* monoclinic Sr2AgAu in No. 11: DFT (r2SCAN) stiffness matrix element C11 55.4 GPa, stiffness matrix element C12 27.7 GPa, stiffness matrix element C13 23.2 GPa, stiffness matrix element C22 60.3 GPa, stiffness matrix element C23 29.7 GPa, stiffness matrix element C33 51.9 GPa
* LaAuAl4Si2 in R-3m: DFT (r2SCAN) calculated band gap 0.00 eV
* triclinic C10H14Cl2N2O2Pd in No. 2: r2SCAN+rVV10 average N Bader charge -0.62 e, average H Bader charge 0.08 e, average Pd Bader charge 0.78 e, average C Bader charge 0.20 e, average O Bader charge -0.76 e, average Cl Bader charge -0.55 e
* Li6Pu2O7 in P-1: DFT (r2SCAN) magnetization M 0.00 μB/atom
* rhombohedral NaLa2PaO6 in No. 146: hybrid DFT (HSE06) calculated band gap 5.38 eV
* Nb2Pt3 in Immm: DFT (r2SCAN) ħω_p (intraband, unscreened) 6.02 eV, lowest unscreened intraband plasma energy over electric-field directions 4.01 eV, lowest bulk plasmon energy 13.20 eV, total solar absorptance of an opaque surface 39 %, daylight transmittance of a 10 nm film 21 %, hyperbolic window width 0.00 eV
* Ti3AuO in Pm-3m: DFT (r2SCAN) ratio of absorption cross-section to particle volume for a small sphere suspended in water at wavelengths of 400 to 700 nm 18 μm²/μm³, ratio of absorption cross-section to particle volume for a small sphere suspended in water at wavelengths of 700 to 1350 nm 5.2 μm²/μm³
* orthorhombic YScGa3 in No. 63: DFT (r2SCAN) λ at the reflectance dip 430 nm, R at the reflectance dip 39 %
* monoclinic Sc2MnSi2 in No. 12: DFT (r2SCAN) average Sc Bader charge 1.51 e, average Mn Bader charge -0.09 e, average Si Bader charge -1.46 e
* C6H9NO5S in P21: r2SCAN+rVV10 average C Bader charge 0.13 e, average H Bader charge 0.36 e, average O Bader charge -1.36 e, average N Bader charge -1.19 e, average S Bader charge 4.03 e
* trigonal HfTi3Zn8 in No. 156: DFT (r2SCAN) Hf 5d orbital occupancy per atom 3.7, centroid of the occupied Hf 5d PDOS (EF = 0) -2.00 eV, Ti 3d orbital occupancy per atom 3.1, centroid of the occupied Ti 3d PDOS (EF = 0) -1.29 eV, Zn 3d orbital occupancy per atom 9.9, centroid of the occupied Zn 3d PDOS (EF = 0) -7.54 eV
* monoclinic NaLi4TaO5 in No. 12: DFT (r2SCAN) E_hull 33 meV atom⁻¹, crystal binding energy relative to isolated atoms 5.13 eV atom⁻¹, calculated density 4.54 g/cm^3, formation energy per atom including spin-orbit coupling -2.444 eV atom⁻¹
* monoclinic La2PdRhO6 in No. 12: DFT (r2SCAN) spacing between the uppermost valence band and the next one of like spin 0.02 eV
* tetragonal ErCu2Si2 in No. 139: DFT (r2SCAN) real part ε1 of the complex permittivity for 633 nm light 0.03, ε″(633 nm) 20
* orthorhombic CuInHfTe2Se in No. 63: r2SCAN+rVV10 Te 5s orbital occupancy per atom 1.7, VBM-referenced center of mass of the occupied Te 5s partial DOS -11.61 eV, Te 5p orbital occupancy per atom 4.4, VBM-referenced center of mass of the occupied Te 5p partial DOS -3.12 eV, Se 4p orbital occupancy per atom 4.7, VBM-referenced center of mass of the occupied Se 4p partial DOS -4.05 eV
* Mg5Pd2Ga5 in C2/m: DFT (r2SCAN) plasma frequency ωp 5.60 eV, rms Fermi velocity ⟨v_F²⟩^(1/2) 8.95 ×10⁵ m/s, resistivity–mean free path product (ρλ) 15.0 ×10⁻¹⁶ Ω m², min. plasma freq. 4.75 eV, ωp,max 6.00 eV, ρ × λ (best axis) 13.1 ×10⁻¹⁶ Ω m²
* orthorhombic SrMnN2 in No. 64: DFT (r2SCAN) main component Vzz of the EFG tensor at Sr -8.90 ×10²¹ V/m², asymmetry parameter η of the Sr EFG tensor 0.61, Sr NQCC (absolute value) 65.6 MHz, highest-frequency Sr NQR line 10.6 MHz, main component Vzz of the EFG tensor at Mn -4.56 ×10²¹ V/m², asymmetry parameter η of the Mn EFG tensor 0.19
* monoclinic SrAlVO5 in No. 15: DFT (r2SCAN) average volume per atom 12.2 Å^3/atom
* orthorhombic Ti3GaC in No. 63: DFT (r2SCAN) ⟨ε2^inter⟩ (800–2500 nm) 18
* monoclinic C10H19NO in No. 4: r2SCAN+rVV10 bulk modulus divided by modulus of rigidity 1.85, longitudinal elastic wave velocity (vl) 4.16 km s⁻¹, vt 2.33 km s⁻¹, average speed of sound 2.59 km s⁻¹, θ_Debye 395 K, κph,min 1.3 W/(m·K)
* hexagonal BaRu2Ga9 in No. 191: DFT (r2SCAN) average volume per atom 19.0 Å^3/atom
* tetragonal Hf2MnZn in No. 123: DFT (r2SCAN) imaginary part of the interband dielectric function at 0.5 eV 50, imaginary part of the interband dielectric function at 0.75 eV 16, imaginary part of the interband dielectric function at 1 eV 12, imaginary part of the interband dielectric function at 1.25 eV 11, imaginary part of the interband dielectric function at 1.5 eV 15, imaginary part of the interband dielectric function at 2 eV 23
* Mg2Co3P in R-3m: DFT (r2SCAN) ħω_p (intraband, unscreened) 3.39 eV, lowest unscreened intraband plasma energy over electric-field directions 2.54 eV, lowest bulk plasmon energy 18.80 eV, Q_LSP (−ε′/ε″) at 633 nm 0.37, total solar absorptance of an opaque surface 40 %, daylight transmittance of a 10 nm film 24 %
* rhombohedral Cr4Co8Al3Ge in No. 166: DFT (r2SCAN) magnetization M 0.81 μB/atom